Calculated properties

compound	symmetry	theory	result
orthorhombic Cu4BaAs2	#65	r2SCAN	EFG tensor eigenvalue V_zz for Ba -3.94 ×10²¹ V/m²; Ba quadrupolar asymmetry parameter η_Q 0.48; modulus of the barium nuclear quadrupole coupling e²Qq/h 22.5 MHz; maximum barium nuclear quadrupole resonance (NQR) frequency 11.7 MHz; EFG tensor eigenvalue V_zz for As 5.27 ×10²¹ V/m²; As quadrupolar asymmetry parameter η_Q 0.73
trigonal CoCu2Ac3O9	#164	r2SCAN+U	EFG tensor eigenvalue V_zz for Cu -4.44 ×10²¹ V/m²; Cu quadrupolar asymmetry parameter η_Q 0.02; modulus of the copper nuclear quadrupole coupling e²Qq/h 23.6 MHz; maximum copper nuclear quadrupole resonance (NQR) frequency 11.8 MHz; EFG tensor eigenvalue V_zz for Co 10.6 ×10²¹ V/m²; Co quadrupolar asymmetry parameter η_Q 0.48
orthorhombic InIrZr	#62	r2SCAN	EFG tensor eigenvalue V_zz for Zr 4.67 ×10²¹ V/m²; Zr quadrupolar asymmetry parameter η_Q 0.42; modulus of the zirconium nuclear quadrupole coupling e²Qq/h 19.9 MHz; maximum zirconium nuclear quadrupole resonance (NQR) frequency 5.78 MHz; EFG tensor eigenvalue V_zz for In -9.06 ×10²¹ V/m²; In quadrupolar asymmetry parameter η_Q 0.96
monoclinic Ag2Ba5N2	#12	r2SCAN+rVV10	EFG tensor eigenvalue V_zz for Ag -4.74 ×10²¹ V/m²; Ag quadrupolar asymmetry parameter η_Q 0.03; EFG tensor eigenvalue V_zz for N 0.61 ×10²¹ V/m²; N quadrupolar asymmetry parameter η_Q 0.57; modulus of the nitrogen nuclear quadrupole coupling e²Qq/h 0.301 MHz; maximum nitrogen nuclear quadrupole resonance (NQR) frequency 0.269 MHz